Computed values

r2SCAN on r2SCAN+rVV10 geometries gives a C atom (in a molecule with no bond to the surface; bonded to 3 H and C; one of 2 alike) of intact adsorbed tricarbonyl(2,3-dimethylbutadiene)ruthenium on OH-terminated amorphous Al2O3 (7.2 OH nm⁻²) (coverage 0.90 per nm²) (remark: one small patch, and a learned potential made the glass; the surface is metastable, as it has a lower form) a Q_Bader of C (ground state) of -0.03 e, a Bader charge on core-ionised C, counting the hole's positive charge of -1.11 e and a ΔN_Bader of the adsorbate (core-hole state minus ground state, overestimates charge transfer) of 0.06. dielectric-dependent range-separated hybrid r2SCAN predicts that substitutional defect Nb_Sn in an unsupported 1T-SnS2 sheet one monolayer thick has a most positive thermodynamically stable charge of 1 e and a q_min (stable charge states) of -1 e. r2SCAN+rVV10 gives the etch step (*Ge)2GeBr2 → the surface without it + GeBr2(g) (GeBr2 leaving; once the site has reacted with 1 HBr) on Ge(111):Br (1 Br per top Ge) (1.25 nm² cell) (remark: includes the strain of a crowded layer) a zero-point energy change from initial to transition state of -0.04 eV. r2SCAN+rVV10 gives a C atom (in C8H18HfO2; bonded to O and 3 C; one of 2 alike) of the adsorbed product of the step O-H* + O-Hf(OtBu)3* → (O)2Hf(OtBu)2* + tBuOH (earlier: Hf(OtBu)4 binds at O-H and loses OtBu as tBuOH) on hydroxylated (-111) surface of monoclinic HfO2 with 2.3 terminal and 2.3 bridging OH groups per nm² (coverage 0.76 per nm²) (remark: the product may have lower forms) a d_C-O of 1.46 angstrom, a length of the shortest carbon–carbon bond of 1.51 angstrom, a maximum C–C bond length of 1.53 angstrom and a Δz above the uppermost heavy atom of the adsorbate-free surface of 1.7 angstrom. r2SCAN predicts that a Zn atom (bonded to 4 O at 1.93 to 1.97 Å) in amorphous Ga-Zn mixed oxide with a molar Ga-to-Zn ratio of 1:1 (defect-free, quenched sample 6) (remark: such values missed their lab check; a learned potential made the glass) has a QCC C_Q for Zn-67 of 26.3 MHz and a quadrupole asymmetry parameter η of 0.18. HSE06 on r2SCAN geometries predicts that an O atom (bonded to 2 In and 1 Zn; to 2 In and 2 Zn without the defect; 3.92 Å from the defect) at an O vacancy holding one H (charge +1; as H on metal; the missing O was bonded to 2 In and 1 Zn; nearest metals Zn at 1.8 Å, In at 2.0 Å, In at 2.3 Å, In at 3.2 Å and Zn at 3.5 Å) in amorphous In-Zn oxide (In:Zn = 1:2) (remark: such values missed their lab check; a learned potential made the glass; the sign means little, as η is near 1) has a C_Q(¹⁷O) of 4.09 MHz. rev-vdW-DF2 predicts that the reaction HCHO* → CH2* + O* on Mo(110) precovered with 6.2 Br per nm² (1.12 nm² cell) (remark: this method missed its lab check on clean surfaces' barriers) has a transition-state energy relative to the adsorbed reactant of 0.35 eV, an Ea of the reverse step, with the products adsorbed apart as the reference of 2.14 eV and a coverage-induced shift of the transition-state energy from its clean-surface value, both relative to the gas phase of 0.58 eV. PBEsol predicts that the band of the antisymmetric Ge-H stretch of GeH3 bonded to Si (mixed with the antisymmetric Ge-H stretch of GeH3 bonded to Ge; 2 modes per cell) at the reacting site after the step Ge2H6(g) → GeH3* + GeH3* (at the two atoms of one dimer (bare Si and bare Ge)) on Si(001)-2×1 with all other surface sites capped by H (2.4 nm² cell) (remark: the product may have lower forms) has a mean length of the bonds involved in the stretch of 1.537 angstrom. r2SCAN ΔSCF on r2SCAN+rVV10 geometries predicts that a Hf atom (in Cl2Hf; bonded to 2 Cl, and to 3 Ta of the surface) of reacted HfCl4 (split into Cl2Hf (on Ta) and 2 × Cl (on Ta)) on bare θ-TaN(0001), ending in Ta (coverage 1.12 per nm²) (remark: its lab check passed, but had no case like this; the surface is metastable, as it has a lower form; its calibration, in a metal, may not carry over; other products may be lower; less sure for a transition metal in a compound) has a BE(Hf 4f7/2) relative to the Fermi edge with single-line experimental calibration of 14.75 eV. rev-vdW-DF2//r2SCAN+rVV10 gives the reaction NH3(g) → N(surface) + 3/2 H2(g) on initially bare W(110), after adsorbing 7.1 N per nm² (0.85 nm² cell) (remark: r2SCAN+rVV10 missed its lab check) a mean ΔE_rxn from zero up to this coverage of -1.01 eV. RPBE gives the Ni adatom on Ni/Si-terminated δ-Ni2Si(101) (ideal cut, lowest-energy termination) (remark: the same calculation in r2SCAN missed its lab check on pure metals' adatoms; uses lower magnetic states in which it wasn't relaxed) an energy barrier to migration parallel to [010] of 0.67 eV, a sum of formation and migration energies for diffusion along [010], stoichiometric composition at 300 °C of 1.16 eV and a hopping barrier along [010] measured from the deepest metastable state on the hop path of 0.21 eV. rev-vdW-DF2//r2SCAN+rVV10 predicts that the reaction O-GaEt2* + OH → O-GaEt(CH2CH2)* + H2O (hydrogen abstraction by a radical; following O-H* + GaEt3 → O-GaEt2* + C2H6; the grafted Ga is bonded to one O and one OH of the surface) on (101) surface of α-cristobalite SiO2 with 4.9 Q³ silanols per nm² (1.63 nm² cell) (remark: not checked against measurements) has a reaction energy after byproduct desorption, relative to the separated reactants of -1.11 eV, a relative energy of the adsorbed product state before desorption (separated reactants = 0) of -1.67 eV and an energy of desorption of the volatile reaction product of 0.56 eV. rev-vdW-DF2 gives Ag-doped Ru(10-11) (one substitutional dopant, site 0.3 Å below the surface) (remark: this method missed its lab check on pure metals) an E_sub (Ag replacing Ru, solid Ag and Ru as references) of 0.26 eV and a segregation energy ΔE_seg referenced to a like site 4.4 Å beneath the surface (negative values favour this site) of -1.50 eV. HSE06-D3(BJ)//r2SCAN+rVV10 gives the reaction Si-H* + SiH3(NiPr2) → Si-SiH3* + HNiPr2 (ligand exchange on a hydrogen-ended surface) on 4H-SiC(0001), with one H on each top Si atom (0.98 nm² cell) (remark: not checked against measurements; on the hexagonally stacked one of this polytype's two terraces) an E_ads before reaction (negative = bound) of -0.57 eV, a reaction energy after byproduct desorption, relative to the separated reactants of 0.10 eV, a relative energy of the adsorbed product state before desorption (separated reactants = 0) of -0.33 eV and an energy of desorption of the volatile reaction product of 0.43 eV. HSE06 on r2SCAN geometries gives an O atom (bonded to 1 In and 2 Ga at 1.82 to 2.08 Å) in amorphous In-Ga oxide (In:Ga = 2:1) (defect-free, quenched sample 7) (remark: such values missed their lab check; a learned potential made the glass) a C_Q(¹⁷O) of 6.24 MHz. PBEsol gives the band of the umbrella of CH3 bonded to three Rh (one mode per cell) at the reacting site after the step InMe3 → InMe2* + Me* on pristine Rh(111) slab (1.0 nm² cell) (remark: such values missed their lab check in r2SCAN+rVV10; the product may have lower forms) a harmonic frequency of 1149 cm⁻¹. PBEsol predicts that a single adatom of Ti at a step of type A (square microfacet) on Pd(111) (remark: the adatom is metastable, as it's lower once it enters or rearranges the surface) has a shortest distance to an Pd atom at the bottom of the step of 2.35 angstrom, a QTAIM charge at the foot of the step of 1.35 e and a Hirshfeld spin moment, absolute value, at the step's foot of 0.00 μ_B. HSE06 gives a complex of interstitial N and an Y substitutional on Al in aluminium nitride (AlN) (in its lowest form at each charge) (remark: not checked against measurements) a shift of the defect formation energy on -1.5% hydrostatic volume change, q = +1, Fermi level pinned at the valence band maximum of 452 meV, a shift of the defect formation energy on +1.5% hydrostatic volume change, q = +1, Fermi level pinned at the valence band maximum of -446 meV, a change in defect formation energy at -2% biaxial strain in the (001) plane for charge state +1, with the Fermi level at the VBM of 1048 meV, a change in defect formation energy at +2% biaxial strain in the (001) plane for charge state +1, with the Fermi level at the VBM of -1010 meV, a change in defect formation energy at -1% strain under uniaxial stress along [100] for charge state +1, most favorable orientation, Fermi level at the VBM of 110 meV and a change in defect formation energy at +1% strain under uniaxial stress along [100] for charge state +1, most favorable orientation, Fermi level at the VBM of -224 meV. r2SCAN gives a metal with a share of the trapped electrons at an O vacancy (charge 0) in a-InGaZnO4 at a low density of 5.53 g/cm³ (remark: such values missed their lab check; a learned potential made the glass; some sites may ionize in a larger cell; some sites include a lasting rearrangement of the glass) an average absolute value of e²qQ/h (C_Q) for ⁷¹Ga at 23 such sites occupied by gallium of 16.5 MHz, a magnitude of the weakest ⁷¹Ga NMR quadrupolar coupling C_Q among 23 such Ga sites of 3.6 MHz, a highest gallium-71 quadrupolar coupling magnitude C_Q across 23 sites where the atom is gallium of 26.9 MHz and a 1σ site-to-site scatter of the unsigned ⁷¹Ga quadrupole coupling C_Q (e²qQ/h) for 23 sites where the atom in question is Ga of 5.9 MHz. BEEF-vdW on rescaled rev-vdW-DF2 geometries predicts that Hf substituting for one Ru atom at a depth of 4.2 Å in Al/Ru-terminated RuAl(110) (remark: the same calculation in rev-vdW-DF2 missed its lab check on pure metals) has an E_sub (Hf replacing Ru, solid Hf and Ru as references) of 0.24 eV. rev-vdW-DF2 gives the boron atom adsorbed on the (100) surface of iridium (1.7 B atoms/nm², most stable site) (remark: the real surface reconstructs, unlike this one) a height of the boron atom over the uppermost atoms of the pristine surface of 0.75 angstrom, a shortest B–Ir distance of 2.10 angstrom and a Bader charge on B of 0.23 e. DD-r2SCAN predicts that a complex of a Zn substitutional on Ga and a Be substitutional on Ga in gallium mononitride (GaN) (in its lowest form at each charge) (remark: the pair may not be bound; not checked against measurements) has a relaxation volume in charge state -2 with the Fermi level at the valence band maximum of -4.1 Å³, a charge-state -2 relaxation volume, Fermi level pinned to the conduction band edge of -16.1 Å³, a slope of defect formation energy vs. (001) biaxial tensile strain, charge state -2, Fermi level at VBM of 135 meV/%, a strain sensitivity of the defect formation energy under [100] uniaxial tensile stress, signed minimum over orientations (q = -2, Fermi level at VBM) of 42 meV/% and a strain coefficient of the formation energy (tension positive) for uniaxial loading along [100] with free lateral relaxation, most positive over orientations, charge -2, Fermi level at EV of 49 meV/%. PBEsol ΔSCF on r2SCAN geometries predicts that an added N atom (bonded to 3 Hf at 2.09 to 2.14 Å and 1 Ti at 2.11 Å; 2.2 Å into the amorphous HfO2 from the electrode's outer plane) at interstitial N (2.2 Å into the amorphous HfO2 from the electrode's outer plane) in a stack of amorphous HfO2 between TiN(001) electrodes (remark: atoms' shifts narrowly missed their lab check; one small model of the interface; the stack has a lower, rebuilt form; includes a wider rearrangement of the stack) has a N 1s XPS peak position in binding energy (EF = 0, calibrated to one measured peak) of 396.58 eV, a N 1s binding energy shift with respect to the average peak position within the electrode without the defect of -0.78 eV, an initial-state component of the N 1s binding-energy shift, referenced to the average peak position inside the electrode in the defect-free structure of -1.19 eV and a N 1s final-state shift vs. the mean peak position in the electrode interior in the absence of the defect of 0.41 eV. DD-PBE0 on HSE06 geometries predicts that a complex of an Y substitutional on La and a N substitutional on O in hexagonal lanthanum sesquioxide (charge 0, spin 1/2, on the O site with 6 La at a mean 2.73 Å, about Cs symmetry, nucleus: O with 4 La at 2.37 to 2.45 Å, 3.16 Å from the atom with the most spin) has an isotropic part of the ¹⁷O hyperfine tensor of -1.29 MHz, a ¹⁷O anisotropic hfi parameter (A∥ − a)/2 of -1.64 MHz, a ¹⁷O quadrupole coupling constant of -0.53 MHz and a net unpaired spin inside the atomic Voronoi polyhedron of 0.010 electrons. r2SCAN gives an In atom (with a share of the trapped electrons; neighbours O at 2.18, 2.21, 2.24 and 2.34 Å; nearest metal Zn at 2.72 Å; 3.32 Å from the defect) at interstitial H (charge -1; as a hydroxyl; nearest metals Zn at 2.5 Å, Zn at 2.6 Å, Zn at 2.7 Å, In at 2.9 Å and Zn at 3.2 Å) in amorphous In-Zn mixed oxide with a molar In-to-Zn ratio of 1:1 (remark: a learned potential made the glass; it may ionize in a larger cell; metals trap two of the electrons, and in HSE06 such forms are almost never as stable as charge +1) a gain ΔNs in sphere-integrated s-state occupation, referenced to the same atom in the defect-free system of 0.13. r2SCAN+rVV10 predicts that In_6 on clean rutile TiO2(110) (lowest flat-lying form) (remark: depends on the slab's thickness; the flat form isn't level) has a shortest intracluster In–In distance of 3.06 angstrom, a nearest-neighbour distance to surface O of 2.24 angstrom, a Bader net charge on the supported cluster (positive = electron-deficient) of 2.82 e, a Hirshfeld-partitioned net spin moment on the supported cluster of 0.3 μ_B and an E_adh, frozen free-cluster reference (positive = bound) of 6.74 eV. HSE06 on r2SCAN geometries gives an O atom (bonded to 2 Ga and 2 Zn at 1.88 to 2.04 Å) in amorphous In-Ga-Zn oxide (In:Ga:Zn = 5:1:3) (defect-free, quenched sample 6) (remark: such values missed their lab check; a learned potential made the glass) a C_Q(¹⁷O) of 1.73 MHz.